| Compound | Case | Method | Remark | Result |
|---|---|---|---|---|
| amorphous ternary oxide containing gallium and zinc in a mole ratio of 1 to 5 | Zn atom (neighbours O at 1.92, 1.94, 1.96 and 2.05 Å; nearest metal Ga at 2.73 Å), defect-free, quenched sample 6 | r2SCAN meta-GGA | not checked against measurements; a learned potential made the glass | Zn 1s binding energy shift in the initial-state approximation, relative to the Zn mean in the pristine film 0.15 eV |
| amorphous In-Ga-Zn oxide (In:Ga:Zn = 1:3:6) | Zn atom (bonded to 4 O; 3.62 Å from the defect) at interstitial H (charge -1; as a hydroxyl; nearest metals Zn at 2.4 Å, In at 2.6 Å, Ga at 2.6 Å, Ga at 2.6 Å and Zn at 2.7 Å) | r2SCAN meta-GGA | not checked against measurements; a learned potential made the glass; metals trap two of the electrons, and in HSE06 such forms are almost never as stable as charge +1; without the cell's charged background, about 0.2 eV higher per unit of positive charge; with the core hole its sign may differ | Zn 1s binding energy shift in the initial-state approximation, relative to the Zn mean in the pristine film 0.08 eV; initial-state zinc 1s core-electron binding energy minus that of the same atom without the defect -0.02 eV |
| amorphous ternary oxide containing indium and zinc in a mole ratio of 1 to 5 | Zn atom (bonded to 4 O; 3.39 Å from the defect) at an O vacancy (charge 0; the missing O was bonded to 1 In and 3 Zn; nearest metals In at 2.1 Å, Zn at 2.2 Å, Zn at 2.5 Å, Zn at 2.7 Å and Zn at 3.1 Å) | r2SCAN meta-GGA | not checked against measurements; a learned potential made the glass; it may ionize in a larger cell; with the core hole its sign may differ | Zn 1s binding energy shift in the initial-state approximation, relative to the Zn mean in the pristine film 0.10 eV; initial-state zinc 1s core-electron binding energy minus that of the same atom without the defect -0.03 eV |
| amorphous ternary oxide containing indium and zinc in a mole ratio of 1 to 2 | Zn atom (bonded to 4 O; 3.01 Å from the defect) at interstitial H (charge -1; as a hydroxyl; nearest metals Zn at 2.2 Å, Zn at 2.2 Å, Zn at 2.6 Å, In at 2.7 Å and In at 2.9 Å) | r2SCAN meta-GGA | not checked against measurements; a learned potential made the glass; it may ionize in a larger cell; metals trap two of the electrons, and in HSE06 such forms are almost never as stable as charge +1; without the cell's charged background, about 0.2 eV higher per unit of positive charge; with the core hole its sign may differ | Zn 1s binding energy shift in the initial-state approximation, relative to the Zn mean in the pristine film 0.33 eV; initial-state zinc 1s core-electron binding energy minus that of the same atom without the defect 0.25 eV |
| amorphous indium gallium zinc oxide with an atomic ratio of In:Ga:Zn = 5:1:6 | Zn atom (bonded to 4 O; 3.35 Å from the defect) at interstitial H (charge +1; as a hydroxyl; nearest metals Ga at 2.4 Å, In at 2.6 Å, Zn at 2.9 Å, In at 3.1 Å and In at 3.2 Å) | r2SCAN meta-GGA | not checked against measurements; a learned potential made the glass; without the cell's charged background, about 0.2 eV higher per unit of positive charge; with the core hole its sign may differ | Zn 1s binding energy shift in the initial-state approximation, relative to the Zn mean in the pristine film -0.10 eV; initial-state zinc 1s core-electron binding energy minus that of the same atom without the defect -0.20 eV |
| amorphous ternary oxide containing gallium and zinc in a mole ratio of 1 to 1 | Zn atom (bonded to 4 O; 3.82 Å from the defect) at an O vacancy (charge 0; the missing O was bonded to 2 Ga and 1 Zn; nearest metals Zn at 1.4 Å, Ga at 1.7 Å, Ga at 3.0 Å, Ga at 3.1 Å and Ga at 3.4 Å) | r2SCAN meta-GGA | not checked against measurements; a learned potential made the glass; with the core hole its sign may differ | Zn 1s binding energy shift in the initial-state approximation, relative to the Zn mean in the pristine film 1.16 eV; initial-state zinc 1s core-electron binding energy minus that of the same atom without the defect 0.10 eV |
| amorphous ternary oxide containing gallium and zinc in a mole ratio of 1 to 2 | Zn atom (bonded to 5 O; to 4 O without the defect; 2.69 Å from the defect) at interstitial H (charge -1; as a hydroxyl; nearest metals Ga at 2.3 Å, Zn at 2.4 Å, Zn at 2.6 Å, Zn at 2.7 Å and Zn at 3.0 Å) | r2SCAN meta-GGA | not checked against measurements; a learned potential made the glass; metals trap two of the electrons, and in HSE06 such forms are almost never as stable as charge +1; includes a lasting rearrangement of the glass; without the cell's charged background, about 0.2 eV higher per unit of positive charge; with the core hole its sign may differ | Zn 1s binding energy shift in the initial-state approximation, relative to the Zn mean in the pristine film 0.07 eV; initial-state zinc 1s core-electron binding energy minus that of the same atom without the defect 0.08 eV |
| melt-quenched amorphous InGaZnO4 (quench rate 3 K/ps) | Zn atom (bonded to 4 O; to 5 O without the defect; 2.33 Å from the defect) at an O vacancy (charge 0; the missing O was bonded to 2 In and 2 Zn; nearest metals In at 1.9 Å, In at 1.9 Å, Zn at 2.2 Å, Zn at 2.3 Å and Ga at 3.4 Å) | r2SCAN meta-GGA | not checked against measurements; a learned potential made the glass; with the core hole its sign may differ | Zn 1s binding energy shift in the initial-state approximation, relative to the Zn mean in the pristine film 0.17 eV; initial-state zinc 1s core-electron binding energy minus that of the same atom without the defect 0.62 eV |
| amorphous indium gallium zinc oxide with an atomic ratio of In:Ga:Zn = 2:1:3 | Zn atom (bonded to 4 O; 3.33 Å from the defect) at an O vacancy holding two H (charge 0; as two H on metals; the missing O was bonded to 4 In; nearest metals In at 2.2 Å, In at 2.3 Å, In at 2.4 Å, In at 2.8 Å and Zn at 3.0 Å) | r2SCAN meta-GGA | not checked against measurements; a learned potential made the glass; with the core hole its sign may differ | Zn 1s binding energy shift in the initial-state approximation, relative to the Zn mean in the pristine film 0.17 eV; initial-state zinc 1s core-electron binding energy minus that of the same atom without the defect 0.17 eV |
| amorphous In-Zn oxide (In:Zn = 1:3) | Zn atom (neighbours O at 1.86, 1.89 and 1.94 Å; nearest metal Zn at 3.04 Å; 2.13 Å from the defect) at an O vacancy (charge +2; the missing O was bonded to 1 In and 3 Zn; nearest metals Zn at 2.1 Å, Zn at 2.1 Å, In at 2.5 Å, Zn at 2.8 Å and In at 3.3 Å) | r2SCAN meta-GGA | not checked against measurements; a learned potential made the glass; without the cell's charged background, about 0.2 eV higher per unit of positive charge; with the core hole its sign may differ | Zn 1s binding energy shift in the initial-state approximation, relative to the Zn mean in the pristine film 1.12 eV; initial-state zinc 1s core-electron binding energy minus that of the same atom without the defect 0.87 eV |